First-principles data

We ran r2SCAN meta-GGA on GdCuO2 (R-3m) and found that its atomic volume is 16 A^3/atom.
When Cu2ScO4 (C2/c) is calculated with r2SCAN+U, the atomic volume is 10 A^3/atom.
When ZrBeB (P63/mmc) is calculated with r2SCAN meta-GGA, the atomic volume is 12 A^3/atom.
We ran r2SCAN meta-GGA on Gd5Ru2O12 (C2/m) and found that its atomic volume is 14 A^3/atom.